cubic TlLu₃C (space group Pm3̄m), holes / HSE06 + SOC / Seebeck coefficient α for a doping density of 1e+18/cm³ at 300 K: -58 μV/K / Seebeck coefficient α for a doping density of 1e+19/cm³ at 300 K: -53 μV/K / Seebeck coefficient α for a doping density of 1e+20/cm³ at 300 K: 32 μV/K / Seebeck coefficient α for a doping density of 1e+21/cm³ at 300 K: 37 μV/K
Cu3POSe3 (space group Cm), electrons / HSE06 + SOC / Seebeck coefficient α for a doping density of 1e+18/cm³ at 300 K: -336 μV/K / Seebeck coefficient α for a doping density of 1e+19/cm³ at 300 K: -157 μV/K / Seebeck coefficient α for a doping density of 1e+20/cm³ at 300 K: -83 μV/K / Seebeck coefficient α for a doping density of 1e+21/cm³ at 300 K: -39 μV/K